Calculated properties

Formula	Space group	System	Method	Remark	Result
bixbyite In₂O₃	Ia3̄, cubic	aluminum–aluminum complex (Al_In–Al_In), charge +1, spin 1/2, on the In site with 6 O at a mean 2.18 Å and the In site with 6 O at a mean 2.19 Å, about C1 symmetry, nucleus: In with 6 O at 2.11 to 2.34 Å, 2.34 Å from the atom with the most spin	r2SCAN on HSE06 geometries	the isotropic part lacks core polarization	indium-115 isotropic HFC constant -61.4 MHz; anisotropic ¹¹⁵In hyperfine interaction constant b (A∥ = a + 2b) -0.75 MHz
zinc-blende BN	-	carbon–oxygen complex (C_B–O_N), charge -1, spin 1/2, about Cs symmetry, nucleus: O with 3 B at 1.46 to 1.52 Å, part of the defect, 2.1 Å from the atom with the most spin	DD-PBE0 on HSE06 geometries	-	¹⁷O Fermi contact term -46.9 MHz; A_dip(¹⁷O) (A∥ = A_iso + 2A_dip) -10.7 MHz; ¹⁷O quadrupolar coupling constant C_Q 10.1 MHz; spin density integrated over the atom's Voronoi cell 0.056 electrons
NH₂/OH/NH-terminated a-Si₂N₂O (1.7, 3.4 and 3.4 groups/nm², respectively)	-	etch step (*NH)2(*O)Si(OH) + HCl(g) → (*NH)2SiCl(OH) + *OH (HCl breaking the Si-O back bond), at the Si that starts bonded to O at 1.62, O at 1.66, N at 1.70 and N at 1.73 Å, whose 1.66 Å bond breaks, 1.18 nm² cell	HSE06-D3(BJ)//r2SCAN+rVV10	not checked against measurements; one patch of a glass that a learned potential made; one site of one small amorphous model; the surface is metastable, as it has a lower form	ΔE_r for the best of the sites examined (separated reactants to product) -0.35 eV
CuCl (110)	-	reaction Cu* + Cl* + CF3COOH(g) → Cu vacancy + Cu(CF3COO)(g) + HCl(g) at a top Cu atom (originally bonded to 3 Cl), 1.60 nm² cell	rev-vdW-DF2//r2SCAN+rVV10	r2SCAN+rVV10 missed its lab check on which materials etch; the whole slab distorted, so it may not be the real surface	overall reaction energy per atom removed 3.19 eV
substrate-free Hf₀.₅Zr₀.₅O₂ film with a thickness of 8 cation layers, cut parallel to the (011) plane of the polar Pca21 crystal	-	polar axis c, Hf and Zr in alternate planes, with 5 H2O taken up on each face per 37 Å² cell	one-shot HSE06 on r2SCAN+rVV10 orbitals and geometries	the same calculation in r2SCAN+rVV10 missed its lab check; includes the effect of the field from its faces' net charge; the bare film is only metastable	binding energy per adsorbed H₂O relative to the pristine film (negative for favorable binding) -0.964 eV
hydroxylated α-Al2O3(0001), with 15.3 bridging OH per nm²	-	C atom (in C2H5Al; bonded to 3 H and Al) of the adsorbed product of the step O-AlMe2* + O → O-AlMe(CH2)* + OH (earlier: AlMe3 monomer binds at O-H and loses Me as CH4), coverage 0.73 per nm²	HSE06 ΔSCF on r2SCAN+rVV10 geometries	not checked against measurements; the product may have lower forms	C 1s CLS (reference: C bonded to 3 H and Al in TMAl gas) -1.87 eV
Ga-Zn-O in the amorphous phase (Ga:Zn at. ratio 1:5)	-	O atom (bonded to 1 Ga and 2 Zn; to 1 Ga and 3 Zn without the defect; 2.85 Å from the defect) at an O vacancy holding two H (charge 0; as two H on metals; the missing O was bonded to 1 Ga and 3 Zn; nearest metals Ga at 1.8 Å, Zn at 2.0 Å, Zn at 2.7 Å, Zn at 2.8 Å and Zn at 3.1 Å)	HSE06 on r2SCAN geometries	such values missed their lab check; a learned potential made the glass	nuclear quadrupole coupling constant C_Q of ¹⁷O 3.05 MHz
slab of Pca2_1 Hf₀.₅Zr₀.₅O₂(001) in contact on both sides with the Si face of short-circuited CoSi₂(001) electrodes	-	8 cation planes thick, ordered alloy, fluorite-type CoSi2 strained to fit the film, abrupt single-domain model, polarization counted from cubic fluorite, with 1/2 N added for each outermost cation at its top interface, polarized away from the top interface	RPBE on r2SCAN+rVV10 geometries	not checked against measurements; the electrode is strained by up to 5.1%	electric field across the film thickness (negative when opposing the polarisation) 1.7 MV/cm
m-HfO₂	-	aluminum–niobium complex (Al_Hf–Nb_Hf), charge +1, spin 1/2, about C1 symmetry, nucleus: Nb with 7 O at 1.94 to 2.27 Å, part of the defect, 4.04 Å from the atom with the most spin	DD-PBE0 on HSE06 geometries	transition-metal guests' couplings missed their lab check; a lower, rearranged state exists	⁹³Nb isotropic hyperfine coupling constant 0.96 MHz; anisotropic hyperfine constant b of ⁹³Nb (A∥ = a + 2b) 0.36 MHz
4H-SiC(112̄0) with hydrogen surface termination	-	reaction NH3(g) + H* → NH2* + H2(g) (exchange with a surface group; the two bonds swap partners) at a surface Si atom, 1.07 nm² cell	HSE06-D3(BJ)//r2SCAN+rVV10	its k-points omit Γ, so the gap may be too wide	calculated thin-slab band gap including surface states before the reaction 4.53 eV; highest occupied level of the slab relative to the vacuum level before the reaction -5.99 eV; vacuum-referenced LUMO level of the slab prior to the reaction -1.46 eV; calculated gap between the highest occupied and lowest unoccupied levels of the thin slab at the transition state (surface states included) 4.43 eV; calculated thin-slab band gap including surface states after the reaction and removal of any gaseous product 4.52 eV; energy of the slab's highest occupied state with respect to vacuum after reaction and desorption of any gaseous byproduct -5.74 eV
the reaction Hf(MeCp)N* + H* → HfN* + MeCpH* on Hf/N-terminated HfN(100)	-	MeCpH: 1-methylcyclopentadiene	harmonic transition-state theory on r2SCAN+rVV10//rev-vdW-DF2	the same calculation in rev-vdW-DF2 missed its lab check on barriers; close to its periodic image, so may depend on the cell's size; the path's real top is probably higher; only an estimate, as no saddle converged	log10 of the forward rate constant in s⁻¹ at 200 °C, per site at unit coverages -11.1; log10 of the forward rate constant in s⁻¹ at 300 °C, per site at unit coverages -7.0; log10 of the forward rate constant in s⁻¹ at 400 °C, per site at unit coverages -4.1; log₁₀(k_−1/s⁻¹), reverse step, per site with θ = 1 for each reacting adsorbate, T = 300 °C 6.2
Ta(110) + 1.1 Cl/nm² (adsorbed on the bare surface)	-	0.92 nm² cell	RPBE//r2SCAN+rVV10	r2SCAN+rVV10 missed its lab check on level shifts	work function (WF) 4.48 eV; modification-induced work function change, ΔΦ -0.15 eV
tetragonal SrTiO3	I4/mcm	Co on Ti's site, net spin 1 μB at charge 0 and 2 μB at charge -1, in a metastable form at charge -1	HISS	the spin is unsure; a lower electronic state was found; depends on the cell's size; may include a distortion of the host itself	generalized coordinate change ΔQ, charge states 0/-1 2.48 amu^½ Å; maximum atomic displacement between charge states 0 and -1 0.24 Å
HCO adsorbed on Ir(211) precovered with 9.1 CO per nm²	-	1.09 nm² cell	rev-vdW-DF2	-	q_ads (Bader) -0.22 e; adsorption-induced work function shift Δφ -0.09 eV; largest harmonic frequency of the adsorbed species 2891 cm⁻¹
reaction Ti(CH3CH(CH3)O)(NH3)* → Ti(CH3CH(CH3)OH)(NH2)* on N/Ti-terminated TiN(100)	-	-	harmonic transition-state theory on r2SCAN+rVV10//rev-vdW-DF2	the same calculation in rev-vdW-DF2 missed its lab check on barriers	log10 of the reverse rate coefficient in s⁻¹ at 300 °C 10.5
bilayer of WSiGeN4 (N-Ge-N-W-N-Si-N from the bottom) on WSi2N4 in AbBcBbA BaAcAaB stacking	-	sites lettered from the bottom, anions in capitals, strained to a common lattice	HSE06 on r2SCAN+rVV10 geometries	not checked against measurements	calculated bandgap 1.8 eV